Q: What does vdW-DF give for a substitutional C impurity at the P site (C<sub>P</sub>) (site 1 of 2) in Al<sub>5</sub>P<sub>2</sub>As<sub>2</sub>Sb [R3m] (1-in-8 replacement) (remark: doubtful: the moment doesn't fit the electron count, so bands are partly filled on this k-mesh)?
A: The total magnetic moment per cell is 0.556 Bohr magnetons and the largest local spin magnetic moment μ<sub>spin</sub> is 0.096 Bohr magnetons.

Q: What does DFT-PBEsol give for SiC [Cm]?
A: The average DOS within approximately ±0.2 eV of the Fermi level is 0.148 states/eV per atom.

Task: estimate the PET-OMat-S (machine-learned potential) result for a substitutional In impurity at the Ge site (In<sub>Ge</sub>) (site 10 of 12) in SnGe<sub>3</sub> [Cm] (1-in-36 replacement).
Answer: ΔE<sub>sub</sub> 0.30 eV

Task: estimate the DFT-HSE06 result for a substitutional Rh impurity at the Si site (Rh<sub>Si</sub>) in Zn<sub>2</sub>SiO<sub>4</sub> [I-42d] (1-in-6 replacement).
Answer: calculated largest eigenvalue gap in the neighborhood of the Fermi level 2.426 eV, calculated gap between the highest occupied and lowest unoccupied levels 2.426 eV, total magnetic moment per cell 1 Bohr magnetons and largest local spin magnetic moment μ<sub>spin</sub> 0.532 Bohr magnetons
Measurements on undoped Zn2SiO4 (willemite, R-3) find a band gap of 5.4 eV.

Q: What does PET-OMat-S (machine-learned potential) give for Mn<sub>3</sub>CrAl<sub>4</sub>B<sub>4</sub> [Cm]?
A: The ΔE<sub>f</sub> is -0.39 eV per atom.

Q: What does DFT-HSE06 give for PdNb<sub>2</sub>Te<sub>5</sub>Se [Cm] (remark: doubtful: it includes the strain energy of another functional's geometry)?
A: The mixing energy relative to PdNb<sub>2</sub>Se<sub>6</sub> and PdNb<sub>2</sub>Te<sub>6</sub> in the C2/m structure is 5.559 meV/atom.

Q: What does rev-vdW-DF2 give for TaMo<sub>3</sub>Se<sub>8</sub> [Pmm2]?
A: The average DOS within approximately ±0.4 eV of the Fermi level is 0.345 states/eV per atom.

Q: What does SevenNet-0 (machine-learned potential) give for Hf<sub>2</sub>RhZn [P4/mmm]?
A: The min. optical phonon freq. at Γ (imag. as negative) is 33.56 cm-1.

Task: estimate the DFT-HSE06 result for Pb<sub>3</sub>S<sub>2</sub>Te [C2/c].
Answer: calculated energy gap 0.96 eV

Task: estimate the EAM (force field) result for Au<sub>3</sub>AgCu<sub>2</sub> [P4/mmm].
Answer: min. optical phonon freq. at Γ (imag. as negative) 49.36 cm-1

Q: What does PET-OMat-S (machine-learned potential) give for a neutral interstitial H atom (H<sub>i</sub>) in TaW<sub>3</sub>N<sub>4</sub> [Pmm2] (32-atom supercell, referenced to the pure elements)?
A: The formation energy is 1.51 eV.

Q: What does DFT-r2SCAN give for a substitutional Zn impurity at the Co site (Zn<sub>Co</sub>) (site 1 of 7) in FeCo<sub>7</sub>Pd<sub>4</sub> [P3m1] (x_Zn = 14.3%)?
A: The average DOS within approximately ±0.4 eV of the Fermi level is 0.733 states/eV per atom, the DOS spin polarization near E<sub>F</sub> is -59.39 %, the total magnetic moment per cell is 15.38 Bohr magnetons and the largest local spin magnetic moment μ<sub>spin</sub> is 2.957 Bohr magnetons.